Simulation summary

## LuBi2O4I [#123]
r²SCAN+rVV10 results
D_calc: 9.11 g/cc
decomposition energy ΔE_d (compound minus competing phases): -41 meV per atom
cohesive energy of the solid: 4.94 eV atom⁻¹

## LiCaBi [#62]
r2SCAN results
D_calc: 5.44 g/cc
decomposition energy ΔE_d (compound minus competing phases): -80 meV per atom
cohesive energy of the solid: 2.95 eV atom⁻¹